WNb2TaS2O6 [Cm] was studied in optPBE-vdW (remark: doubtful: it includes the strain energy of another functional's geometry), where its TaNb2WS8–TaNb2WO8 mixing energy (Imm2 endmembers as reference) equals 9.544 meV atom⁻¹.